DFT results

According to DFT (PBEsol), the band of the antisymmetric Si-O stretch of O bonded to two Si (one mode per cell) at the reacting site after the step O-H* + SiMe3(OEt) → O-SiMe2(OEt)* + CH4 on hydroxylated α-cristobalite SiO₂(101) (single silanols, 4.9 OH/nm²) (1.6 nm² cell) (remark: such values missed their lab check in r2SCAN+rVV10; the product may have lower forms) has a ν̃_harm of 1164 cm^-1. At the r²SCAN+rVV10 level, a gain peak (mostly the bend of NH bonded to two Si; the higher in wavenumber of 2 such) in the infrared difference spectrum (after less before, reacting groups only, field normal to the surface, 20 cm-1 line width) of the step N-H* + SiHCl3 → N-SiHCl2* + HCl on β-Si₃N₄(0001) functionalized with NH₂ at 6.0/nm² and NH at 6.0/nm² (1.5 nm² cell) (remark: such values missed their lab check in r2SCAN+rVV10; the product may have lower forms) shows a ν̃_harm of 1236 cm^-1.